1. SbTe (R-3m): rev-vdW-DF2 heat of formation -0.08 eV/atom
2. BaSiO3 (P-1): r²SCAN total magnetic moment per atom 0.00 Bohr magnetons per atom
3. AgGaAl4 (R-3m): revTPSS heat of formation 0.01 eV/atom
4. LiNiO2 (C2/m), temperature: 300: Boltzmann equation in PET-OMat, on a structure that the potential relaxed and DFT didn't directionally averaged lattice contribution to the thermal conductivity at 300 K (MLFF + BTE) 10.00 W/mK, MLIP-BTE lattice thermal conductivity κ_L in the best-conducting direction at 300 K 16.12 W/mK, κ_L along the lowest-κ direction at 300 K (MLIP, BTE) 4.08 W/mK, highest-to-lowest directional ratio of lattice thermal conductivity κ_l at 300 K obtained by solving the BTE with a machine learning potential (MLP) 3.95, average isotopically pure lattice thermal conductivity at 300 K (BTE, machine-learning potential) 10.20 W/mK, mean frequency-normalised phonon linewidth at 300 K from MLIP-based Boltzmann transport 3.11 %
5. MgCd2V2O8 (P2_1/c): HSE06 calculated minimum direct band gap 4.41 eV
6. Ti2OTe2 (I4/mmm): r²SCAN+D4 heat of formation -1.68 eV/atom
7. BiPo2Te3 (Cmcm): r²SCAN+rVV10 density ρ 8.18 g/cc, E_compound − E_competing phases 91 meV atom⁻¹, energy of cohesion 2.50 eV/atom, density of states at the Fermi energy 0.49 per eV per atom
8. ilmenite-type LiNbO3 (R-3): HSE06 heat of formation -2.63 eV/atom; vs lab value: LiNbO3 (R3c): formation enthalpy = -1338 kJ/mol
9. Ag3Au3Ge10P12 (C2), (12-1) surface: r²SCAN+rVV10 (remark: may be polar) E_surf 1.03 J/m^2
10. Cd2Te3O8 (C2/c), temperature: 900, bands: hse06, carriers: electrons, doping: 19: AMSET without the carriers' screening of phonons (r²SCAN's bands fitted to HSE06's, with spin-orbit coupling) AMSET thermopower at n = 10¹⁹ cm⁻³ and T = 900 K -508 uV/K, n-type PF_max at 900 K calculated with AMSET 1.9 μW/(cm K²), AMSET power factor at 900 K and optimal electron doping along the most favourable axis 3.9 μW/(cm K²), thermoelectric power factor (PF) anisotropy ratio, best/worst axis, with electron doping optimised for the best axis (AMSET, T = 900 K) 6.3, peak n-type ZT at 900 K with an assumed lattice thermal conductivity 0.16
11. ZrNbGe (I4/mmm): PBEsol heat of formation -0.76 eV/atom
12. GeAs (Cmcm): r²SCAN density ρ 5.71 g/cc, energy of cohesion 3.17 eV/atom, density of states at the Fermi energy 0.32 per eV per atom; vs lab value: GeAs (tetragonal high-pressure phase (distorted NaCl), quenched, I4mm): density = 6.1 g/cm³ (X-ray density)
13. LuB3O6 (R3c): r²SCAN heat of formation -2.87 eV/atom
14. Zr8Re (C2/m), (11-1) face: r²SCAN E_surf 1.69 J/m^2
15. Nb4CN2 (I4/mmm): r²SCAN total magnetic moment per atom 0.00 Bohr magnetons per atom
16. Fe2CoIr (Fm-3m), (331) face: r²SCAN E_surf 2.52 J/m^2
17. MoBO3 (R-3c): r²SCAN B_0 197 GPa
18. Ag2Sn2Te3 (R-3m): HSE06+D3 calculated minimum direct band gap 0.71 eV, density ρ 7.28 g/cc, E_compound − E_competing phases 25 meV atom⁻¹
19. Gd3Ti4SbO14 (P2_1): r²SCAN+U density ρ 6.27 g/cc, E_compound − E_competing phases 26 meV atom⁻¹
20. Ba2Sc2SnS6 (P-1): r²SCAN density ρ 3.95 g/cc, E_compound − E_competing phases 60 meV atom⁻¹, energy of cohesion 4.97 eV/atom
21. TlAuS (Pmma), start: HSE06: G0W0 from HSE06 with spin-orbit coupling calculated bandgap 0.75 eV
22. CsNaSn2Sb2 (R3m): r²SCAN+rVV10 lattice thermal conductivity along the most conductive direction at 300 K (BTE, r2SCAN) 1.21 W/mK
23. SrCa3Sb4S8F4 (P1): r²SCAN+rVV10 total magnetic moment per atom 0.00 Bohr magnetons per atom
24. HfTiRu2 (Fm-3m): r²SCAN calculated bandgap 0.00 eV